DFT results

When the reaction O-H* + AlMe2(OiPr) → O-AlMe(OiPr)* + CH4 (first ligand exchange) on OH-terminated α-cristobalite SiO2(101), 4.9 single SiOH/nm² (surface supercell of 1.63 nm²) is calculated with RPBE//r2SCAN+rVV10 (remark: r2SCAN+rVV10 missed its lab check on barriers), the activation barrier from the adsorbed state is 0.57 eV, the ETS relative to separated reactants is 0.16 eV and the Ea,rev (from adsorbed products) is 2.20 eV.
We ran r2SCAN+rVV10 on an adsorbed palladium cluster of 2 atoms on clean α-Al2O3(0001) (minimum-energy configuration found, non-reacted with the surface) (remark: this method missed its lab check; the flat form isn't level) and found that its −E_form per atom of the adsorbed cluster, relative to isolated adatoms (positive = stable) is 0.35 eV, its binding energy of one atom to the rest of the adsorbed cluster, relative to an isolated adatom (positive if bound) is 0.70 eV and its binding energy per atom relative to free atoms (positive = bound) is 2.19 eV.
We ran PBEsol + Boltzmann transport on D022 HfGa3 [I4/mmm] (remark: the same calculation in r2SCAN missed its lab check) and found that its a-axis phonon-limited resistivity at 673 K is 25.6 μΩ-cm, its electrical resistivity due to phonon scattering at 673 K, current along c is 28.2 μΩ-cm and its phonon-limited electrical resistivity at 673 K, averaged over directions is 26.4 μΩ-cm.
We ran PBEsol on the (21-31) twin boundary in AlB2-type TiB2 (remark: not checked against measurements) and found that its excess energy of the grain boundary per unit area is 2.968 J m⁻².
When the gas-phase reaction ZrMe(NMe2)3 → Zr(NMe2)3 + Me is calculated with a collision-limit estimate on PBE0-D3(BJ) (remark: not checked against measurements), the common logarithm of an upper bound on the high-pressure-limit rate constant in s⁻¹ at 200 °C is -14.9, the common logarithm of an upper bound on the high-pressure-limit rate constant in s⁻¹ at 300 °C is -9.2 and the common logarithm of an upper bound on the high-pressure-limit rate constant in s⁻¹ at 400 °C is -5.1.
We ran transition-state theory on PBEsol on Pd adatom on Pd(1 ML)/Cu(111), pseudomorphic (remark: not checked against measurements; the adatom is metastable, as it's lower once it enters or rearranges the surface; the added element's arrangement is assumed; the prefactor is assumed, and may be tenfold off; only a scale, as the barrier is under 3 kT) and found that its single-path hopping rate in the most favourable direction at 100 °C is 4.1e+11 s⁻¹, its single-path hopping rate in the most favourable direction at 250 °C is 1.3e+12 s⁻¹ and its single-path hopping rate in the most favourable direction at 400 °C is 2.7e+12 s⁻¹.
When C on Al's site in Al3Hf [I4/mmm] (the 2b Al site, D022 structure) is calculated with LAK + defect scattering theory (remark: not checked against measurements), the average residual resistivity per at.% over crystal directions, dilute limit is 28.6 μΩ cm per at.%.
When 1,3-dimethylimidazol-2-ylidene adsorbed on bare RuO2(110) (undissociated, 0.85 molecules/nm²) is calculated with r2SCAN+rVV10 (remark: this method missed its lab check; the slab's magnetism is unchecked; the slab's magnetism is probably much exaggerated), the binding energy to the surface (negative if bound) is -3.22 eV.
We ran r2SCAN+rVV10 on the reaction SiMe3* → SiMe2* + Me* (further dissociation; following SiMe3(NMe2) → SiMe3* + NMe2*; the grafted Si is bonded to one Pt of the surface) on Pt(111) clean surface (surface supercell of 1.07 nm²) (remark: its electronic state is in doubt; the initial surface has a lower form) and found that its ΔE_ZPE of the reaction is 0.00 eV.
When one V atom on free-standing pristine monolayer InSe is calculated with RPBE on r2SCAN+rVV10 geometries (remark: the same calculation in r2SCAN+rVV10 missed its lab check; the highest hop lies on one face, not in the crossing), the penetration transition-state energy vs. free atom is -1.10 eV.
When SiCl3* -> SiCl2* + Cl* on RhSi(011) with the MnP structure, Si-terminated, in the b < a < c setting is calculated with optB88-vdW//rev-vdW-DF2 (remark: not checked against measurements), the ΔE_rxn (species adsorbed separately) is -0.64 eV.
We ran optB88-vdW//r2SCAN+rVV10 on the reaction [C3H8N]* + Hf(NMe2)4 → NMe2* + [C3H8N]Hf(NMe2)3* (Hf(NMe2)4 = tetrakis(dimethylamido)hafnium) at a full inhibitor layer of trimethylamine (bound by NMe3 → C3H8N* + ½ H2; 3.2 per nm²) on clean Ru(0001) surface (supercell area of 1.57 nm²) (remark: not checked against measurements; from a constrained structure, not a true saddle; the true top may be higher) and found that its ETS relative to the separated reactants is 0.40 eV and its Ea from the adsorbed state is 1.35 eV.
We ran LAK on r2SCAN geometries on an O atom (bonded to 1 In, 1 Ga and 1 Zn; 3.40 Å from the defect) at an O vacancy (charge +2; the missing O was bonded to 2 Ga and 1 Zn; nearest metals Zn at 2.6 Å, Ga at 3.0 Å, Zn at 3.1 Å, Ga at 3.1 Å and In at 3.1 Å) in amorphous InGaZnO_x (In/Ga/Zn molar ratio 1/1/4) (remark: such values missed their lab check; a learned potential made the glass; includes a lasting rearrangement of the glass) and found that its ¹⁷O C_Q is 4.66 MHz.
We ran r2SCAN on the S interstitial in cubic TiN [Fm-3m, no. 225] (lowest-energy site, S kicks out N and occupies its site, S coordinated by 6 Ti and 6 N, host N displaced off-lattice) and found that its shortest S-Ti interatomic distance is 2.31 Å, its shortest S-N interatomic distance is 2.94 Å and its off-center displacement of S from the vacancy at the nearest ideal N site is 0.12 Å.
We ran r2SCAN-D4//PBE0-D3(BJ) on the gas-phase reaction IrCl2 → IrCl + Cl (remark: not checked against measurements; spin-orbit coupling is treated only roughly) and found that its bond dissociation enthalpy at 298 K is 415.8 kJ mol⁻¹.
We ran r2SCAN+rVV10 on the reaction Si-O + HCl → Si-Cl + H-O of one molecule with one Si-O bond in P2O5-SiO2 glass with an atomic ratio Si:P of 8:1 (model composition Si32P4O74) (product structure from scission of a representative 1.63 Å bond in a 156° Si–O–Si bridge, target Si originally bound to 4 O, departing O to 2 Si) (remark: the glass is a bond-switching model) and found that its internuclear distance r between the attacked silicon and the leaving oxygen is 4.46 Å, its Si(attacked)–Cl(molecule) distance is 2.00 Å, its Cl–H distance (Cl from the molecule, H the transferred atom) is 2.26 Å and its distance between the leaving O and the transferred H is 0.96 Å.